DFT results

Q: What does HSE06+D3(BJ) give for gallium selenide (GaSe) (P6$_{3}$/mmc, hexagonal) (remark: doubtful: it includes the strain energy of another functional's geometry)?
A: The total-energy difference E − E_R$\bar{3}$m is 352.9 meV/atom.